Calculated properties

RbIn2UBr6 (R3, No. 146) by r²SCAN+U → electron mass (in the ab plane) 2.2 m_e, electron mass (along c) 2.1 m_e
Ti2Fe2Ru2GaAl (P-4m2, No. 115) by r²SCAN → electrons per atom (filled shells, Ga 4s) 1.2, band centre from the Fermi level (filled shells, Ga 4s) -7.53 eV, electrons per atom (filled shells, Ga 4p) 2.6, band centre from the Fermi level (filled shells, Ga 4p) -3.50 eV, electrons per atom (filled shells, Al 3p) 2.4, band centre from the Fermi level (filled shells, Al 3p) -3.39 eV
Hg5Re2O10 (P2_1/c, No. 14) by r²SCAN+rVV10 → mean Bader basin volume (Hg) 23.5 Å³, mean Bader basin volume (Re) 11.2 Å³, mean Bader basin volume (O) 15.0 Å³
Ba2Sr3CaMg2Si4O16 (P3m1) by r²SCAN → distance to the next valence band 0.03 eV
MgZnSe2 (P-4m2, No. 115) by r²SCAN+rVV10 shifted to the HSE06 gap → onset of direct absorption at 1 per μm 2.97 eV, calculated onset above band gap 0.03 eV, onset of direct absorption at 10 per μm 4.12 eV, direct absorption at 589 nm 0.00 per μm, efficiency of an ideal solar cell 0.5 μm thick by direct absorption 4.8 %
Ba3Cu4Zn2 (C2/m, No. 12) by r²SCAN → mean Bader charge (Ba) 1.09 e, mean Bader charge (Cu) -0.66 e, mean Bader charge (Zn) -0.32 e
Sc3Cu4Zn2 (C2/m, No. 12) by r²SCAN → width of hyperbolic range 0.00 eV, mean interband ε2 from 800 to 2500 nm 50
EuAg4Sb2 (R-3m, No. 166) by r²SCAN → states at Fermi level with spin-orbit coupling 0.29 per eV per atom
Rh2VAl (P4/mmm) by r²SCAN → volume 13.4 Å³/atom
AcRuIrGe2 (I-4m2, No. 119) by r²SCAN → interband ε2 (0.5 eV) 17, interband ε2 (0.75 eV) 16, interband ε2 (1 eV) 23, interband ε2 (1.25 eV) 20, interband ε2 (1.5 eV) 14, interband ε2 (2 eV) 15
SnVS2 (R-3m, No. 166), 119Sn nuclear gamma resonance (NGR) spectrum by r²SCAN → isomer shift against CaSnO3 or SnO2 (Sn) 2.99 mm/s, quadrupole splitting (Sn) -0.77 mm/s, field gradient Vzz (Sn) 9.30 ×10²¹ V/m², field gradient's asymmetry (Sn) 0.10
CaMo2B6 (Immm, No. 71) by r²SCAN → formation energy -0.42 eV/atom